Computed values

F on O's site in amorphous In-Ga-Zn oxide (In:Ga:Zn = 2:1:1) by DFT-HSE06 (remark: a learned potential made the glass; not checked against measurements; some sites trap no further electrons; some of its traps are shallow in r2SCAN, and may ionise in a larger cell) → σ[ε(+1/-1)], site-to-site 0.36 eV
amorphous indium gallium oxide (1:5 In:Ga) with one O replaced by F by DFT-r2SCAN (remark: a learned potential made the glass; not checked against measurements; some of its traps are shallow in r2SCAN, and may ionise in a larger cell) → σ[ε(+1/-1)], site-to-site 0.25 eV
substitutional fluorine impurity (F_O) in amorphous In-Ga-Zn-O of composition In:Ga:Zn = 4:2:3 by DD-PBE0 (remark: a learned potential made the glass; not checked against measurements; some of its traps are shallow in r2SCAN, and may ionise in a larger cell) → σ[ε(+1/-1)], site-to-site 0.20 eV
interstitial O in a-InGaZnO4 cooled at a rate of 270 K ps⁻¹ by HISS (remark: a learned potential made the glass; not checked against measurements, and a related check on crystals missed) → σ[ε(0/-2)], site-to-site 0.19 eV, site-to-site standard deviation of the charge transition level ε(0/-2) relative to the VBM 0.24 eV
hydrogen interstitial defect in a-Ga-Zn-O, Ga/Zn = 1/5 by DD-PBE0 (remark: a learned potential made the glass; not checked against measurements; some of its traps are shallow in r2SCAN, and may ionise in a larger cell) → σ[ε(+1/-1)], site-to-site 0.20 eV, site-to-site variation (standard deviation) of the +1/-1 level, after any energetically favorable hop at each charge 0.21 eV
amorphous indium zinc oxide (5:1 In:Zn) with one O replaced by Cl by DFT-r2SCAN (remark: a learned potential made the glass; not checked against measurements; some sites trap no further electrons; some of its traps are shallow in r2SCAN, and may ionise in a larger cell) → σ[ε(+1/-1)], site-to-site 0.23 eV
O vacancy holding two H in amorphous In-Zn oxide (In:Zn = 1:1) by DFT-r2SCAN (remark: a learned potential made the glass; not checked against measurements; the RPA puts such levels lower in energy) → σ[ε(+2/0)], site-to-site 0.28 eV, site-to-site variation (standard deviation) of the +2/0 level, after any energetically favorable hop at each charge 0.30 eV
amorphous indium zinc oxide (2:1 In:Zn) with one O replaced by F by DD-PBE0 (remark: a learned potential made the glass; not checked against measurements; only 8 of 16 sites gave a value; some sites trap no further electrons; some of its traps are shallow in r2SCAN, and may ionise in a larger cell) → σ[ε(+1/-1)], site-to-site 0.32 eV
O vacancy with two H inside, in amorphous InGaZnO (cation ratio In:Ga:Zn = 2:1:3) by HISS (remark: a learned potential made the glass; not checked against measurements) → σ[ε(+2/0)], site-to-site 0.20 eV, site-to-site variation (standard deviation) of the +2/0 level, after any energetically favorable hop at each charge 0.20 eV
an O vacancy holding two H in amorphous In2O3 by DD-PBE0 (remark: a learned potential made the glass; not checked against measurements) → σ[ε(+2/0)], site-to-site 0.24 eV, site-to-site variation (standard deviation) of the +2/0 level, after any energetically favorable hop at each charge 0.20 eV
interstitial H in amorphous In-Ga-Zn oxide (In:Ga:Zn = 1:2:1) by DFT-HSE06 (remark: a learned potential made the glass; not checked against measurements; the RPA puts such levels lower in energy; some of its traps are shallow in r2SCAN, and may ionise in a larger cell) → σ[ε(+1/-1)], site-to-site 0.25 eV, site-to-site variation (standard deviation) of the +1/-1 level, after any energetically favorable hop at each charge 0.25 eV
V_OH defect (one H inside an O vacancy) in a-In-Ga-Zn-O with In:Ga:Zn = 5:1:3 by HSE06 (relaxed in HSE06) (remark: a learned potential made the glass; not checked against measurements; the RPA puts such levels lower in energy; leaves out sites that trap nothing; some of its traps are shallow in r2SCAN, and may ionise in a larger cell) → σ[ε(+1/-1)], site-to-site 0.25 eV, site-to-site variation (standard deviation) of the +1/-1 level, after any energetically favorable hop at each charge 0.28 eV
substitutional chlorine impurity (Cl_O) in amorphous In-Ga-Zn-O of composition In:Ga:Zn = 5:1:6 by HISS (remark: a learned potential made the glass; not checked against measurements; some sites trap no further electrons; some of its traps are shallow in r2SCAN, and may ionise in a larger cell) → σ[ε(+1/-1)], site-to-site 0.42 eV
N on O's site in amorphous Ga2O3 by HSE06 (relaxed in HSE06) (remark: a learned potential made the glass; not checked against measurements, and a related check on crystals missed) → σ[ε(+1/-1)], site-to-site 0.25 eV, σ[ε(+1/0)], site-to-site 0.51 eV, σ[ε(0/-1)], site-to-site 0.20 eV, site-to-site standard deviation of the charge transition level ε(+1/-1) relative to the VBM 0.28 eV, site-to-site standard deviation of the charge transition level ε(+1/0) relative to the VBM 0.53 eV, site-to-site standard deviation of the charge transition level ε(0/-1) relative to the VBM 0.23 eV
oxygen vacancy in amorphous In–Ga–O (In:Ga = 3:1) by DFT-r2SCAN (remark: a learned potential made the glass; not checked against measurements; the RPA puts such levels lower in energy; leaves out sites that trap nothing; some of its traps are shallow in r2SCAN, and may ionise in a larger cell) → σ[ε(+2/0)], site-to-site 0.30 eV, site-to-site variation (standard deviation) of the +2/0 level, after any energetically favorable hop at each charge 0.32 eV, site-to-site standard deviation of the ε(+2/0) charge-transition level, both charge states at the same site 0.27 eV
N on O's site in amorphous In-Ga-Zn oxide (In:Ga:Zn = 2:3:1) by DFT-HSE06 (remark: a learned potential made the glass; not checked against measurements, and a related check on crystals missed; a single hole may be bound too weakly) → σ[ε(+1/0)], site-to-site 0.50 eV, σ[ε(0/-1)], site-to-site 0.23 eV, site-to-site standard deviation of the charge transition level ε(+1/0) relative to the VBM 0.45 eV, site-to-site standard deviation of the charge transition level ε(0/-1) relative to the VBM 0.29 eV
substitutional fluorine impurity (F_O) in amorphous In-Ga-Zn-O of composition In:Ga:Zn = 1:1:4 by DFT-r2SCAN (remark: a learned potential made the glass; not checked against measurements; some of its traps are shallow in r2SCAN, and may ionise in a larger cell) → σ[ε(+1/-1)], site-to-site 0.28 eV
an O vacancy holding two H in amorphous In-Zn oxide (In:Zn = 1:3) by DFT-HSE06 (remark: a learned potential made the glass; not checked against measurements; the RPA puts such levels lower in energy) → σ[ε(+2/0)], site-to-site 0.19 eV, site-to-site variation (standard deviation) of the +2/0 level, after any energetically favorable hop at each charge 0.11 eV
an O vacancy holding one H in amorphous Ga-Zn oxide (Ga:Zn = 1:2) by DFT-HSE06 (remark: a learned potential made the glass; not checked against measurements; the RPA puts such levels lower in energy; some of its traps are shallow in r2SCAN, and may ionise in a larger cell) → σ[ε(+1/-1)], site-to-site 0.22 eV, site-to-site variation (standard deviation) of the +1/-1 level, after any energetically favorable hop at each charge 0.29 eV
an O vacancy holding two H in amorphous Ga-Zn oxide (Ga:Zn = 5:1) by HISS (remark: a learned potential made the glass; not checked against measurements) → σ[ε(+2/0)], site-to-site 0.26 eV, site-to-site variation (standard deviation) of the +2/0 level, after any energetically favorable hop at each charge 0.30 eV
O vacancy holding one H in amorphous Ga-Zn oxide (Ga:Zn = 1:1) by DFT-HSE06 (remark: a learned potential made the glass; not checked against measurements; the RPA puts such levels lower in energy; some of its traps are shallow in r2SCAN, and may ionise in a larger cell) → σ[ε(+1/-1)], site-to-site 0.27 eV, site-to-site variation (standard deviation) of the +1/-1 level, after any energetically favorable hop at each charge 0.27 eV
O vacancy in amorphous In–Ga–Zn–O with a cation ratio In:Ga:Zn of 1:1:2 by HISS (remark: a learned potential made the glass; not checked against measurements; some of its traps are shallow in r2SCAN, and may ionise in a larger cell) → σ[ε(+2/0)], site-to-site 0.32 eV, site-to-site variation (standard deviation) of the +2/0 level, after any energetically favorable hop at each charge 0.39 eV, site-to-site standard deviation of the ε(+2/0) charge-transition level, both charge states at the same site 0.31 eV
V_OH defect (one H inside an O vacancy) in a-In-Sn-Zn-O with In:Sn:Zn = 3:1:2 by DD-PBE0 (remark: a learned potential made the glass; not checked against measurements; some of its traps are shallow in r2SCAN, and may ionise in a larger cell) → σ[ε(+1/-1)], site-to-site 0.37 eV, site-to-site variation (standard deviation) of the +1/-1 level, after any energetically favorable hop at each charge 0.33 eV
O interstitial in amorphous In-Ga-Zn-O (In:Ga:Zn = 3:2:1) by DFT-r2SCAN (remark: a learned potential made the glass; not checked against measurements, and a related check on crystals missed) → σ[ε(0/-2)], site-to-site 0.17 eV, site-to-site standard deviation of the charge transition level ε(0/-2) relative to the VBM 0.19 eV